First-principles data

Calculations on Y3O3(BO3) (Cmc21) with DFT-r2SCAN yield a cell volume per atom of 12.6 A^3/atom.

Calculations on Mg3W2O10 (Pbcn) with r²SCAN+U yield a K_0 of 132 GPa.

Calculations on Sr16Ca7AlW7SbO48 (P1) with r²SCANh yield an E_form of -3.00 eV/atom.

With r²SCAN+rVV10, we obtain for PbBe4Hf4Te4 (C2/m) a rigidity modulus of 37 GPa and a modulus of elasticity of 92 GPa.

With DFT-r2SCAN, we obtain for W2B2C (P63/mmc) a rigidity modulus of 286 GPa and a modulus of elasticity of 677 GPa.

With r²SCANh, we obtain for RhTa7Nb7ReO40 (Cm) an E_form of -2.69 eV/atom.

With DFT-r2SCAN, we obtain for Cu2MgZrO4 (P2/m) a ρ of 5.05 g/cm³, an energy above the lowest-energy combination of other phases of 68 meV/atom and a cohesive energy E_c of 5.59 eV/atom.

Calculations on the (10-2) surface of GdTa3O9 (P21/m) with DFT-r2SCAN yield an ionization potential of 7.06 eV.

Calculations on a neutral Zn vacancy in TlAg2Zn2(AsO4)3 (C2/c) (Zn-rich) with DFT-r2SCAN yield a defect formation energy of 4.80 eV.

With DFT-r2SCAN, we obtain for the (100) surface of LiMg4RhF12 (I41md) a CO adsorption energy E_ads from the exchange-correlation functional used in this trial of -2.62 eV and a CO bond distance in the adsorbed state of 1.126 Å.

With DFT-r2SCAN, we obtain for Li4Ho5Ni4Ge6 (P4/mbm) an E_form of -0.60 eV/atom.

Calculations on Mg4ScHf3N8 (P-4m2) with DFT-r2SCAN yield an E_form of -1.59 eV/atom.